| formula | space group | case | method | remark | substitution energy [eV] |
|---|---|---|---|---|---|
| rhombohedral Sc3Zr5N8 | #166 | As_N center (next to 3 Sc and 3 Zr), 1 in every 16 substituted | HSE06 | - | 4.48 |
| tetragonal MgWRh6 | #123 | Ca_Mg center, 1 in every 4 substituted | r2SCAN+SOC | - | 0.73 |
| rhombohedral Gd3InO6 | #148 | Zr_In center (site 2 of 2), 1 in every 4 substituted | r2SCAN | - | -3.49 |
| rhombohedral Mg2La3Al7 | #166 | In_Al center (7-fold site), 1 in every 28 substituted | r2SCAN | - | -0.04 |
| V2Mo2Ge3Si5 | Amm2 | Ti substituting for V (next to 3 Ge and 7 Si), 1 in 6 | PBEsol | - | -0.16 |
| Sb4Te3 | R-3m | Ni substituting for Sb (3-fold site), 1 in 16 | r2SCAN | doubtful: it includes the strain energy of another functional's geometry | 1.44 |
| cubic perovskite BaNbO3 | Pm-3m | Li substituting for Nb, 1 in 8 | HSE06 | - | -1.21 |
| orthorhombic HfPtSi | #62 | Sc_Hf center, 1 in every 8 substituted | PET-OMAD-S+D3(BJ) (machine-learned potential) | - | -0.25 |